Calculated properties

* Y2Rb3SbTe6 [C2/m, #12]: r2SCAN+rVV10 mean atomic volume 36.9 A^3/atom
* Ga3LaCa [Cmcm, #63]: r²SCAN mean atomic volume 24.9 A^3/atom